Formula, Space group, System, Functional, Remark, Result, experiment
orthorhombic TaW3 intermetallic, "Cmcm, no. 63", -, DFT (r2SCAN), -, shear modulus of elasticity 129 GPa; elastic modulus (E) 338 GPa, -
monoclinic calcium cobalt molybdenum oxide (Ca2CoMoO6), "P2_1/c, no. 14", -, r2SCAN+U, -, bulk modulus B 154 GPa, -
NaBa3BiO6, R-3c, -, DFT-PBEsol, -, magnetic moment per atom 0.00 μ_B/atom, -
orthorhombic calcium magnesium oxide (Ca3MgO4), "Cmmm, no. 65", -, PBE0, -, magnetic moment per atom 0.00 μ_B/atom, -
orthorhombic potassium niobium oxide (KNb2O4), "Pmmn, no. 59", -, DFT (r2SCAN), -, mass density 4.71 g cm⁻³; signed distance to the hull of all other phases (positive above) 33 meV/atom; cohesive energy 6.17 eV per atom; Fermi-level density of states 0.31 per eV per atom, -
Li3NbO4, C2/m, elements: metals, DFT (r2SCAN), -, ΔE for the lowest-energy site swap of two unlike atoms 1.53 eV, -
tetragonal CsNb16Si4Te8Se8, "P4/m, no. 83", -, r2SCAN+rVV10, -, shear modulus of elasticity 18 GPa; elastic modulus (E) 45 GPa, -
trigonal Ag3CdAl2 intermetallic, "P3m1, no. 156", (10-12) surface, DFT (r2SCAN), -, surface energy per unit area 0.85 J/m2, -
Al4GeSb2Te, I-42m, -, G0W0 with spin-orbit coupling, -, computed band gap 1.65 eV, -
monoclinic cesium magnesium zinc arsenide (Cs3Mg2ZnAs3), "C2/m, no. 12", -, r2SCAN+rVV10, -, mass density 4.66 g cm⁻³; signed distance to the hull of all other phases (positive above) 8 meV/atom; cohesive energy 2.62 eV per atom, -
Cd4Se3S, P-43m, -, DFT (r2SCAN), -, mass density 5.34 g cm⁻³; signed distance to the hull of all other phases (positive above) 5 meV/atom; cohesive energy 2.62 eV per atom, -
B2 HfRu, -, (210) surface, DFT (r2SCAN), -, work function 3.83 eV, -
monoclinic Fe2Pt3Al intermetallic, "C2/m, no. 12", -, DFT (r2SCAN), -, ΔHf -0.59 eV per atom, -
rhombohedral Mg7HfSn7GeF48, "R3, no. 146", -, DFT (r2SCAN), -, STH binding energy 1.66 eV; STH level depth 3.18 eV, -
monoclinic CsLaCu2OI4, "P2/m, no. 10", -, DFT-PBEsol, -, mass density 5.36 g cm⁻³, -
orthorhombic GaGe2Si15Te2, "Cmc2_1, no. 36", -, r2SCAN+D4, -, mass density 3.31 g cm⁻³; signed distance to the hull of all other phases (positive above) 31 meV/atom, -
hexagonal hafnium nitride (HfN), "P6_3/mmc, no. 194", -, DFT (r2SCAN), -, shear modulus of elasticity 172 GPa; elastic modulus (E) 429 GPa, "HfN (NaCl type, Fm-3m): Young's modulus = 464 GPa; HfN (cubic, Fm-3m): shear modulus = 202 GPa"
trigonal Cs6Pb6Ti4Si2O21, "P-31m, no. 162", -, DFT (r2SCAN), -, mass density 5.47 g cm⁻³; signed distance to the hull of all other phases (positive above) 3 meV/atom; cohesive energy 5.17 eV per atom, -
Cd3In3As2PSe3, P3m1, -, "the study of doping limits (r2SCAN, against HSE06's band edges)", -, VBM-referenced Fermi energy at the hole-doping limit 0.29 eV; depth of the n-type pinning level below the bottom of the conduction band -0.69 eV, -
tetragonal Si39C41, "P-4, no. 81", (110) surface, DFT (r2SCAN), may be polar, surface energy per unit area 3.65 J/m2, -
hexagonal LaNiZn intermetallic, "P-62m, no. 189", "(11-20) surface, no spin", DFT (r2SCAN), -, surface energy per unit area 1.09 J/m2, -
monoclinic praseodymium silver selenide (PrAgSe2), "P2_1/c, no. 14", -, DFT (r2SCAN), 4f moments left out, magnetic moment per atom 0.00 μ_B/atom, -
Te6S3O20, Pm, -, r2SCAN+D4, -, ΔHf -1.21 eV per atom, -
tetragonal ZrTa8Ni18 intermetallic, "I4/mmm, no. 139", -, DFT (r2SCAN), -, atomic volume 13.0 Å3/atom, -